Q: What does LDA+U give for calcite-type nickel carbonate (remark: not the ground state)?
A: The effective mass of electrons is 2.50 mₑ.

Q: What does GLLB-SC give for tetragonal InO (indium monoxide) (P4₁2₁2)?
A: The effective mass of electrons is 0.66 mₑ.

Q: What does r²SCAN give for rhombohedral AuPSr₂ (R3m)?
A: The effective mass of electrons is 0.40 mₑ.

Task: estimate the rMS-RPBEl result for C4H6O2 (P21/c) (at 3 GPa) (remark: doubtful).
Answer: effective mass of electrons 6.43 mₑ

Task: estimate the r²SCAN result for monoclinic MgO₄Sr (C2) ((100) plane strained biaxially by +0.5%).
Answer: effective mass of electrons 1.47 mₑ

Q: What does GGA-PBEsol give for tetragonal CaO₄P₂ (I4/mmm)?
A: The effective mass of electrons is 0.28 mₑ.

Q: What does HSE06+D3 give for rhombohedral ordered Hf₀.₇₅Zr₀.₂₅S₂ (R-3m)?
A: The effective mass of electrons is 0.48 mₑ.

Task: estimate the rVV10 result for PbF4 (C2/c).
Answer: effective mass of electrons 0.40 mₑ

Q: What does LAK give for tetragonal ordered Mg₀.₅Zn₀.₅O (I-42d) ((001) plane strained biaxially by +1.5%)?
A: The effective mass of electrons is 0.31 mₑ.

Task: estimate the r2SCAN+D3(BJ)+SOC result for hexagonal PRbZn (P-6m2).
Answer: effective mass of electrons 0.19 mₑ

Q: What does PBEsol+D3(BJ) give for Cs2SCl2Br4 (I4/mmm)?
A: The effective mass of electrons is 0.56 mₑ.

Q: What does r²SCAN give for TlAgMnSnCl6 (R3)?
A: The effective mass of electrons is 0.95 mₑ.

Q: What does rVV10 give for orthorhombic Br₂CSe₄ (Pna2₁)?
A: The effective mass of electrons is 0.45 mₑ.

Q: What does rVV10 give for orthorhombic C₆H₃I₃ (P2₁2₁2₁) (under 4.5 GPa pressure) (remark: doubtful: two programs disagree under rVV10)?
A: The effective mass of electrons is 1.11 mₑ.

Task: estimate the rVV10 result for triclinic C₁₆H₃₀Si₂ (P-1) (under 2 GPa pressure) (remark: doubtful).
Answer: effective mass of electrons 3.37 mₑ

Task: estimate the GGA-PBEsol result for Pb3Zn5S6Te2 (P3m1) (on the lattice of Cd3Zn5S6Te2).
Answer: effective mass of electrons 0.58 mₑ